We ran r2SCAN on Li₂MnS₄Sn in Pc and found that its formation energy is -1.1 eV per atom.
We ran HSE06 on C₆Hf₂Si₃W in P3m1 and found that its density of states within about 0.4 eV of the Fermi level is 0.141 states/eV per atom.
When Bi₄Se₈Si in F4̄3m is calculated with HSE06, the calculated smallest direct gap is 1.994 eV.
When CuWS4 in P2/c (at 4 GPa) is calculated with OFR2, the density of states within about 0.4 eV of the Fermi level is 0.483 states/eV per atom.
We ran SevenNet-0 (machine-learned potential) on Rh3Co4Ni in Pmm2 and found that its volume is 12 Å³ per atom.
When half-Heusler BiHoNi is calculated with PBEsol+SOC, the net magnetic moment is 1.2 μB per atom.
When Sn₃Ta₂Ti₃Zr in Amm2 (on the lattice of Hf2ZrTi3Sn3) is calculated with PET-MAD-S 1.6 (machine-learned potential), the bulk modulus is 105 GPa.
We ran r2SCAN+SOC on CaYLi2In2 in P-3m1 and found that its density of states within about 0.2 eV of the Fermi level is 0.584 states/eV per atom.
When AuW₃ in Pm3̄n (+1.6% uniaxial strain along [111], other dimensions held) is calculated with HISS, the calculated band gap is 0.0 eV.
We ran AM05 on Pb2ZnSe2Te in I-4m2 (remark: without LO-TO splitting) and found that its highest zone-center phonon frequency is 194 cm⁻¹.
We ran PET-OMAD-S (machine-learned potential) on CdC2N2S2 in C2/c and found that its bulk modulus is 10 GPa.
When O₃SnZr in Amm2 is calculated with WC, the hole mass (harmonic mean over directions) is 0.537 m_e.